With LDA+U, we obtain for H₄FeO₂Br₂ (space group C2/m) (remark: without LO-TO splitting) a top optical phonon of 3220 cm⁻¹. With DFT (PBEsol), we obtain for stannite Cu2CdGeSe4 (space group I-42m) a lowest optical phonon at the zone centre (negative if imaginary) of 44.16 cm⁻¹, a mean lattice thermal conductivity at 300 K of 4.458 W/(m K), a lattice thermal conductivity across the c axis at 300 K of 4.621 W/(m K), a lattice thermal conductivity along the c axis at 300 K of 4.132 W/(m K) and a mean lattice thermal conductivity at 300 K with a single isotope of each element of 4.518 W/(m K).